According to r2SCAN meta-GGA, TiFe$_{2}$Al$_{5}$ in I4/mmm has a formation energy from the elements of -0.3 eV per atom.
At the r2SCAN meta-GGA level, WPd$_{4}$Au in Pmmm shows a density of states N(E) averaged over approximately E$_{F}$ ± 0.4 eV of 0.545 states/eV per atom.
According to DFT (PBEsol), Ni$_{4}$AgAl$_{5}$ in P4/mmm has a volume per atom of 13 Å^3/atom.
At the r2SCAN+D3(BJ) level, Hg2Zn3Te5 in R3m shows a directional harmonic mean hole mass ⟨1/m$_{h}$*⟩⁻¹ of 0.126 m0.
According to DFT (PBEsol), a neutral hydrogen interstitial defect (H$_{\mathrm{i}}$) in ordered Sn$_{0.1}$Ge$_{0.3}$Si$_{0.6}$ in I$\bar{4}$m2 (30-atom simulation cell, with respect to the elemental phases) has a defect formation enthalpy ΔH$_{f}$ of 1.3 eV.
According to HSE06+D3(BJ), sulfur substituting for tellurium (S$_{\mathrm{Te}}$) (site 2 of 3) in HfPt$_{3}$Se$_{5}$Te$_{3}$ in P3m1 (1 of 9 replaced) has a density of states N(E) averaged over approximately E$_{F}$ ± 0.4 eV of 0.190 states/eV per atom.
At the HSE06 hybrid DFT level, a neutral O vacancy (site 5 of 7) in MgCd2Zn4O7 in Cm (42-atom cell, from the pure elements) (remark: doubtful: it includes the strain energy of another functional's geometry) shows a defect formation enthalpy ΔH$_{f}$ of 3.7 eV.
At the r2SCAN meta-GGA level, germanium substituting for aluminum (Ge$_{\mathrm{Al}}$) in Rb$_{2}$NaAlH$_{6}$ in Fm$\bar{3}$m (1 of 4 replaced) shows a unit-cell parameter a of 8.338 Å, a mean dopant–neighbour distance over the 6 closest atoms of 1.776 Å and a relative change in mean atomic volume of 2.350 %.
According to DFT (PBEsol), a neutral platinum monovacancy (V$_{\mathrm{Pt}}$) (site 1 of 2) in Pt$_{4}$Cu$_{3}$ in R3 (Cu-rich case, periodic cell with 28 atoms) has a defect formation enthalpy ΔH$_{f}$ of 1.5 eV.
At the PBEsol+DMFT level, a FeCo$_{5}$Pd(11$\bar{2}$0) slab in R3m (3.8 Å thick film) shows a largest paramagnetic-state d-shell local moment at long times of 2.651 Bohr magnetons and a largest unscreened (instantaneous) d-shell local moment of 2.848 Bohr magnetons.
At the r2SCAN meta-GGA level, a (10$\bar{1}$0)-oriented film of KCoCl$_{3}$ (~12 Å thick, indexed on the ordered crystal's axes) shows a total magnetic moment per atom of 0.6 μB per atom.
According to SCAN+rVV10, the (001) surface of BaCuBSe3 in C2/m (21.2 Å film) has an E$_{vac}$ − E$_{CBM}$ of 3.3 eV.
At the vdW-DF2 level, BaMg$_{2}$AgSi in I4mm (remark: doubtful: it includes the strain energy of another functional's geometry) shows a formation energy from the elements of -0.3 eV per atom.
At the DFT (PBEsol) level, SrAgCu2Sb2 in P-3m1 shows a C$_{33}$ of 70.64 GPa, a C$_{44}$ of 25.42 GPa, a Poisson's ratio (Hill) of 0.377, a longitudinal acoustic velocity (polycrystalline average) of 3.428 km/s, a shear sound speed (polycrystalline) of 1.522 km/s and a θ$_{D}$ from the mean sound velocity of 184.4 K.
At the HSE12s level, a RbAlO$_{2}$(110) slab in I$\bar{4}$2d (15.8 Å thick film) shows an E$_{vac}$ − E$_{CBM}$ of 1.2 eV.
At the DFT (PBEsol) level, Au$_{4}$In$_{3}$Sb in Cm shows a Sb–neighbour distance averaged over the 6 closest atoms of 2.869 Å and an In–neighbour distance averaged over the 6 closest atoms of 2.858 Å.